crystal & symmetry & case & method & remark & enthalpy of formation [eV/atom] & observed \\
\hline
KLaCl4 & P4/mmm & - & DFT (PBEsol) & - & -2.3 & - \\
C3H9ClSi & P21/m & - & rVV10 & - & -0.4 & - \\
SrCaO2 & P-3m1 & P-3m1 order with 38% unlike pairs & MACE-MPA-0 (machine-learned potential) & - & -2.9 & - \\
Mg2Ga & C2/m & - & r2SCAN+rVV10 & doubtful: it includes the strain energy of another functional's geometry & -0.1 & Mg2Ga (P-62c): formation enthalpy = -35.1 kJ/mol (referred to solid Mg and solid Ga) \\
CdHgZn3Se5 & R3m & - & DFT-LDA & - & -0.5 & - \\
Ru3GaGe2 & P6/mmm & - & DFT (PBEsol) & - & -0.1 & - \\
Ca3Ga & P4/mmm & - & HSE06 hybrid DFT & - & -0.2 & - \\
Pb6CdSnSe8 & P2/m & - & GAM & doubtful: it includes the strain energy of another functional's geometry & -0.4 & - \\
Ti10Mn8FeRu & I4/mmm & - & MACE-MPA-0 (machine-learned potential) & - & -0.4 & - \\
Pd3Bi & I4/mmm & - & PET-OMat-S (machine-learned potential) & - & -0.2 & - \\
C16H4F6P2S2 & P-1 & - & r2SCAN+D3(BJ) & - & -0.3 & - \\
Ru3Ni & P4/mmm & - & DFT-LDA & - & 0.2 & - \\